Simulation summary

According to r²SCAN, ordered In0.2Ga0.4Al0.4As (Cm) (-1% isotropic strain within the (001) plane) has a hole conductivity effective mass (directional harmonic mean) of 0.188 m0, a ΔE vs. the undeformed cell of 2.080 meV atom⁻¹ and a mean in-plane stress σ_∥ (positive = tensile) of -1.343 GPa. According to PBE, AgAsF4 (Cmmm) (remark: doubtful) has a hole conductivity effective mass (directional harmonic mean) of 1.096 m0. According to PBE, cubic Cs3Sb (Fm-3m) (+2.4% [110] uniaxial strain) has a hole conductivity effective mass (directional harmonic mean) of 0.642 m0. At the PBE+D3(BJ) level, CeOS (F-43m) shows a hole conductivity effective mass (directional harmonic mean) of 1.222 m0.